First-principles data

* chlorinated α-Al2O3(0001), with 5.1 terminal Cl and 5.1 bridging OH per nm², surface Al atom (bonded to 5 O; 4.1 Å below the adsorbate-free surface's top heavy atom) beside the adsorbed product of the step O-H* + SiH(NMe2)3 → O-SiH(NMe2)2* + HNMe2, coverage 0.73 per nm²: HSE06 ΔSCF on r²SCAN+rVV10 geometries (remark: its lab check passed, but had no case like this; its calibration, in a metal, may not carry over; the product may have lower forms) binding energy E_b of the aluminum 2p3/2 level with respect to the vacuum level of the surface without adsorbates (calibrated to one measured line) 81.44 eV
* clean Al(111), surface Al atom (bonded to 8 Al, and to F of the adsorbate; 0.3 Å above the adsorbate-free surface's top heavy atom; one of 2 alike) beside the adsorbed product of the step WF6 → WF5* + F*, coverage 0.91 per nm²: RPBE ΔSCF on r²SCAN+rVV10 geometries (remark: its lab check passed, but had no case like this; the product may have lower forms) binding energy of the Al 2p3/2 photoemission line (zero at the Fermi level, calibrated using one measured line) 72.89 eV, XPS chemical shift of Al 2p3/2 from the substrate component 0.25 eV
* clean AlN(10-10), surface Al atom (bonded to 3 N, and to Xe of the adsorbate; 0.1 Å below the adsorbate-free surface's top heavy atom) beside reacted XeF2 (split into Xe (on Al) and 2 × F (on Al)), coverage 1.08 per nm²: PBEsol ΔSCF on r²SCAN+rVV10 geometries (remark: its lab check passed, but had no case like this; its calibration, in a metal, may not carry over; other products may be lower) binding energy E_b of the aluminum 2p3/2 level with respect to the vacuum level of the surface without adsorbates (calibrated to one measured line) 78.07 eV